Co$_2$Ni$_2$Al$_3$ (space group #166), (0001)-plane biaxial strain: +1.2% / PET-OMat-S (machine-learned potential) / energy relative to the unstrained cell 3.054 meV/atom / mean in-plane stress, positive in tension 3.221 GPa